DFT results

compound  space group  system  method  remark  result
gaseous ZrF2Cl2  -  -  PBE0-D3(BJ)  -  electric dipole moment 0.07 D; E(HOMO) -9.78 eV; calculated HOMO–LUMO gap 7.57 eV; zero-point energy (ZPE) 17.2 kJ mol⁻¹; entropy at 298 K and standard pressure 359 J/(mol K); wavenumber of the strongest IR-active mode in the harmonic approximation 686 cm^-1
ZB indium phosphide  -  Bi on the P site, charge state 0, defect concentration 1×10²⁰ cm⁻³, T = 300 K, within the RTA  HSE06 (partly with r2SCAN force constants) + T-matrix and Boltzmann transport  the same calculation in r2SCAN missed its lab check  phonon frequency at 50% cumulative lattice thermal conductivity 1.7 THz; Λ$_{ph}$ at 50% cumulative κ$_{ph}$ 210 nm
alpha-Al2O3  R-3c  Ce on Al's site, charge +1, no free-carrier scattering, averaged over directions  r2SCAN + T-matrix and Boltzmann transport  this method missed its lab check on dopants that give free carriers; the defect's scattering is probably a little low; may not be converged in the phonon mesh  number density of defects degrading the 300 K lattice thermal conductivity by 10% 1.3e+19 cm⁻³; number density of defects degrading the 300 K lattice thermal conductivity by 50% 2.3e+20 cm⁻³
gaseous tricarbonyl(2,3-dimethylbutadiene)ruthenium (Ru(dmbd)(CO)3)  -  C atom (bonded to O and Ru; one of 3 alike), free gas-phase molecule  RPBE ΔSCF on r2SCAN+rVV10 geometries  its lab check passed, but lacked some of these elements  carbon 1s ionisation energy referred to the vacuum level and calibrated against one measured line 292.69 eV; carbon 1s core-electron binding energy shift (ΔCEBE) from C bonded to 4 H in gaseous CH$_{4}$ 1.85 eV